{"compound": "Sn_4 on Si(111) terminated with 1 ML CH₃, counted as one CH₃ per top Si atom", "system": "lowest-energy geometry found, no chemical reaction with the support", "method": "DFT-PBEsol", "remark": "the same calculation in r2SCAN+rVV10 missed its lab check", "energy released per atom when isolated adatoms aggregate into the cluster (positive if exothermic) [eV]": 2.19, "dissociation energy into adsorbed 2-atom and 2-atom clusters [eV]": 4.22}
{"compound": "a 2-atom Ag cluster on bare rutile TiO2(110)", "system": "lowest form found, unreacted with the surface", "method": "rev-vdW-DF2", "remark": "the same calculation in r2SCAN+rVV10 missed its lab check; depends on the slab's thickness", "energy released per atom when isolated adatoms aggregate into the cluster (positive if exothermic) [eV]": 0.74, "reaction energy for cluster(N) → cluster(N−1) + isolated adatom, all adsorbed [eV]": 1.47, "energy per atom relative to the bulk metal [eV]": 1.21, "binding energy per atom relative to free atoms (positive = bound) [eV]": 1.56}